formula & system & theory & result \\
\hline
vacancy-compensated Tb-doped Pca2₁ Hf$_{0.5}$Zr$_{0.5}$O$_2$, Tb on 12.5% of cation sites and vacancies on 3.12% of O sites & σ = 0, single SQS configuration, Hf$_{14}$Zr$_{14}$Tb$_4$O$_{62}$ & r2SCAN+rVV10 & effective coordination number of Tb 6.8; mean bond length of Tb 2.308 Å; effective coordination number of Hf 6.5; mean bond length of Hf 2.122 Å; effective coordination number of Zr 6.6; mean bond length of Zr 2.143 Å \\
P42/nmc-phase ZrO$_2$ whose cation sites are 6.25% Tb and whose O sites are 1.56% vacant, the vacancies compensating the dopant & σ = 0, single SQS configuration, Zr$_{30}$Tb$_2$O$_{63}$ & r2SCAN+rVV10 & effective coordination number of Tb 7.8; mean bond length of Tb 2.333 Å; effective coordination number of Zr 6.8; mean bond length of Zr 2.158 Å; effective coordination number of O 3.4; mean bond length of O 2.167 Å \\